Calculated properties

Q: What does PET-OMAD-S+D3(BJ) (machine-learned potential) give for Au3VSSe3 (R3m, #160)?
A: The volume per atom is 24.4 Å^3/atom.

Q: What does PET-MAD-S 1.6 (machine-learned potential) give for Rb2CaCl2Br2 (I4/mmm, #139)?
A: The volume per atom is 35.4 Å^3/atom.